Simulation summary

Q: What does HSE06 hybrid DFT give for a Fe substitutional on Al in rhombohedral perovskite LaAlO₃ (remark: this charge state isn't settled)?
A: The dNN(Fe–O) at q = 0 is 1.97 Å, the Δr(Fe) from the lattice site, q = 0 is 0.00 Å, the dNN(Fe–O) at q = -1 is 2.02 Å and the Δr(Fe) from the lattice site, q = -1 is 0.00 Å.